compound & space group & experiment & functional & result \\
\hline
Sr2Fe2O5 & Fmmm & - & r2SCAN+U & crystal density 4.94 g/cm3; decomposition energy ΔE$_d$ (compound minus competing phases) 26 meV/atom \\
MnCr2S4 & Pm & - & r²SCAN & crystal density 3.79 g/cm3; decomposition energy ΔE$_d$ (compound minus competing phases) 56 meV/atom; cohesive energy E$_c$ 4.20 eV per atom \\
Ti$_2$RePd & P4/mmm & - & GGA-PBE & crystal density 10.39 g/cm3; cohesive energy E$_c$ 6.08 eV per atom; density of states at the Fermi energy 0.81 per eV per atom \\
CsPtUNSe & P4/nmm & - & GGA-PBE & crystal density 9.06 g/cm3; decomposition energy ΔE$_d$ (compound minus competing phases) 158 meV/atom; cohesive energy E$_c$ 5.03 eV per atom; density of states at the Fermi energy 1.22 per eV per atom \\
SrCa$_2$Ag$_2$ & Cmmm & - & r²SCAN & crystal density 3.92 g/cm3; decomposition energy ΔE$_d$ (compound minus competing phases) 17 meV/atom; cohesive energy E$_c$ 2.58 eV per atom; density of states at the Fermi energy 0.72 per eV per atom \\
Pt$_2$CdZnGa$_2$ & P4/nmm & - & r²SCAN & crystal density 10.68 g/cm3; decomposition energy ΔE$_d$ (compound minus competing phases) 33 meV/atom; cohesive energy E$_c$ 3.78 eV per atom; density of states at the Fermi energy 0.36 per eV per atom \\
Li10Sm2Zn3 & I4/mmm & - & r²SCAN & crystal density 2.97 g/cm3; decomposition energy ΔE$_d$ (compound minus competing phases) 33 meV/atom; density of states at the Fermi energy 0.53 per eV per atom \\
GeO$_2$ & R32 & GeO2 (phase not stated): density = 4.25 g/cm³, cohesive energy = 340.9 kcal/mol (atomization energy per formula unit) & r²SCAN & crystal density 2.61 g/cm3; decomposition energy ΔE$_d$ (compound minus competing phases) 121 meV/atom; cohesive energy E$_c$ 4.88 eV per atom \\
HfZrFe$_2$H$_6$ & Amm2 & - & r²SCAN & crystal density 8.14 g/cm3; decomposition energy ΔE$_d$ (compound minus competing phases) 50 meV/atom; cohesive energy E$_c$ 3.88 eV per atom; density of states at the Fermi energy 0.24 per eV per atom \\
tetragonal BaSnF4 & - & density = 5.15 g/cm³ (tetragonal, X-ray density) & r²SCAN & crystal density 5.28 g/cm3; decomposition energy ΔE$_d$ (compound minus competing phases) -26 meV/atom; cohesive energy E$_c$ 4.81 eV per atom \\
CsAg$_3$S$_2$ & P$\bar{3}$m1 & - & r2SCAN+rVV10 & crystal density 4.98 g/cm3; decomposition energy ΔE$_d$ (compound minus competing phases) 21 meV/atom; cohesive energy E$_c$ 3.23 eV per atom \\
MgZrRuIn & F-43m & - & r²SCAN & crystal density 7.59 g/cm3; cohesive energy E$_c$ 4.29 eV per atom; density of states at the Fermi energy 1.28 per eV per atom \\